Crystal & Space group & Functional & Average distance from Ni to its 10 nearest neighbors [Å] & Average distance from Co to its 10 nearest neighbors [Å] \\
\hline
Ir$_{4}$Pt$_{2}$CoNiSi$_{8}$ & Cm, #8 & GGA-PBEsol & 2.596 & 2.575 \\